Simulation summary

compound; functional; remark; result
Cu diffusion along the (11-21)[1-100] symmetric tilt grain boundary in hcp Ru; r2SCAN; this method missed its lab check; "energy of Cu in the substitutional position above its ground-state configuration there 0.00 eV; relative energy of the substitutional Cu–vacancy pair on Ru sites, referenced to the most stable Cu state there 1.79 eV"
in-plane diffusion of Cu in the Σ = 7 (321)[-111] symmetric tilt grain boundary of Au (fcc); r2SCAN; this method missed its lab check; "energy of Cu in the substitutional position above its ground-state configuration there 0.00 eV; relative energy of the substitutional Cu–vacancy pair on Au sites, referenced to the most stable Cu state there 0.33 eV; energy difference between the Cu interstitial or interstitialcy and the most stable state of Cu there 0.10 eV"
diffusion of Cu within the plane of the Σ3 (111)/[1-10] symmetric tilt GB of FCC Al; r2SCAN; this method missed its lab check; "energy of Cu in the substitutional position above its ground-state configuration there 0.00 eV; relative energy of the substitutional Cu–vacancy pair on Al sites, referenced to the most stable Cu state there 0.67 eV; energy difference between the Cu interstitial or interstitialcy and the most stable state of Cu there 1.64 eV"